Calculated properties

Crystal	Symmetry	Method	Remark	Largest lasting moment of a d shell in the paramagnet [μB]	Largest instantaneous moment of a d shell [μB]
VTaCuO6	P1	PBEsol+DMFT	not the ground state	0.811	1.437